{"compound": "Ca2TeSe", "space_group": "P4/mmm", "method": "r²SCAN+rVV10 shifted to the HSE06 gap", "refractive index at 589 nm (across c)": 2.50, "refractive index at 589 nm (along c)": 2.48}
{"compound": "Fe1 Mn1 Nb1 Sn1", "space_group": "No. 216", "method": "r²SCAN", "sizes of spin moments (with spin-orbit coupling, Mn) [μB]": 2.94, "sizes of spin moments (with spin-orbit coupling, Fe) [μB]": 2.43}